compound & symmetry & method & remark & mixing enthalpy with respect to C2/c CrP4 and C2/c TiP4 [meV per atom] \\
\hline
TiCrP8 & C2 & MS0 & doubtful & -12.68 \\